DFT results

## VF5 (space group Cc), at 1.5 GPa
r²SCAN+D3(BJ) results
lowest ω_opt(Γ) (< 0 if imaginary): 12.50 cm^-1

## Sc4In3N7 (space group R3m)
DFT (PBEsol) results
lowest ω_opt(Γ) (< 0 if imaginary): 65.75 cm^-1
relative permittivity εr (electronic contribution, averaged over directions): 9.849
direction-averaged n(0): 3.138

## Zn2SnSiSb4 (space group I-4)
PET-MAD-S 1.6 (machine-learned potential) results
C44: 35.07 GPa
highest zone-center phonon frequency of the computed cell: 323.5 cm^-1
VRH Poisson's ratio: 0.267
isotropic aggregate VP: 3.973 km/s
transverse sound velocity vt of the polycrystalline aggregate: 2.240 km/s
θD from elastic constants: 240.4 K

## KSc2F7 (space group No. 65)
HSE06 hybrid DFT results
calculated VBM–CBM gap: 8.3 eV